{"formula": "monoclinic HgPbZn2S3Se", "sg": "Cm, monoclinic", "xc": "PET-OMat-S (machine-learned potential)", "remark": "without LO-TO splitting", "highest phonon wavenumber at q = 0 (without LO–TO splitting) [1/cm]": 298}
{"formula": "monoclinic Sc3GaSb4Se4Te8", "sg": "Pm, monoclinic", "xc": "PET-OMAD-S+D3(BJ) (machine-learned potential)", "remark": "without LO-TO splitting", "highest phonon wavenumber at q = 0 (without LO–TO splitting) [1/cm]": 255}